First-principles data

LDA predicts that Cs<sub>2</sub>VMnF<sub>6</sub> (space group #225) (on the lattice of Rb2VMnF6) has a max. atomic spin moment m<sub>s</sub> of 4.786 Bohr magnetons.
GGA-PBEsol predicts that Al2AsSb (space group P-4m2) has a formation energy from the elements of -0.25 eV atom⁻¹.
r²SCAN predicts that Ga4Al2P3As3 (space group P-4m2) (+4.5% uniaxial strain along [100]) has a static k value of 11.9.
GGA-PBEsol gives TiNbVW (space group #216) (-0.75% biaxial strain in the (001) plane) a calculated E<sub>gap</sub> of 0.00 eV.
HSE06 gives Li3AsO4 (space group I-42m) a volume of 10.4 Å³ per atom.
HSE06 predicts that CaC2-type barium peroxide (+1.5% uniaxial strain along [110]) has a calculated minimum vertical band gap of 3.757 eV, a strain energy of 1.126 meV atom⁻¹ and a stress along the uniaxial loading direction (positive for tension) of 1.651 GPa.
PBEsol+DMFT gives Zn<sub>5</sub>NiO<sub>6</sub> (space group #12) a max. long-lived d moment (PM state) of 1.887 Bohr magnetons and an instantaneous d-shell moment (maximum over sites) of 1.915 Bohr magnetons.
GFN1-xTB (tight binding) predicts that Ag4I3Cl (space group Pm-3m) has a volume of 27.4 Å³ per atom.
GGA-PBEsol gives Cr5Al (space group P4/mmm) (remark: doubtful) a magnetic moment of 0.41 μB per atom.
PET-OMat-S (machine-learned potential) predicts that MgTiCuZn (space group F-43m) (at 5 GPa) (remark: without LO-TO splitting) has a top zone-centre optical mode of 302 cm-1.
EAM (force field) predicts that gamma-TiCu (space group P4/nmm) (+1.5% shear strain between [100] and [001]) (remark: without LO-TO splitting) has a top zone-centre optical mode of 270 cm-1.
r2SCAN+SOC gives AuCu2PSe4 (space group I-42m) (remark: doubtful: the gap is so narrow that the bands may be crossed or inverted) a calculated E<sub>gap</sub> of 0.05 eV.
rVV10 predicts that ordered SnSSe<sub>0.5</sub>Te<sub>0.5</sub> (space group #156) has a density of states within about 0.2 eV of the Fermi energy of 0.322 states/eV per atom, a G<sub>Hill</sub> of 13.13 GPa, a Young's modulus (Voigt–Reuss–Hill average) of 34.66 GPa, an elastic constant C<sub>11</sub> of 73.78 GPa, an elastic constant C<sub>12</sub> of 30.43 GPa and an elastic constant C<sub>13</sub> of 19.20 GPa.
SCAN+rVV10 gives Mg3CdZn4Se8 (space group P3m1) (remark: doubtful: it includes the strain energy of another functional's geometry) a formation energy from the elements of -0.98 eV atom⁻¹.
GGA-PBEsol predicts that ordered Mg<sub>0.5</sub>Cd<sub>0.5</sub>S<sub>0.5</sub>Se<sub>0.5</sub> (space group #160) (-1.5% biaxial strain in the (0001) plane) has a strain energy of 3.537 meV atom⁻¹ and an average in-plane normal stress (+ tensile, − compressive) of -1.408 GPa.
rVV10 predicts that BSeCl (space group #38) (+1% uniaxial strain along [010]) has a strain energy of 0.132 meV atom⁻¹ and a stress along the uniaxial loading direction (positive for tension) of 0.175 GPa.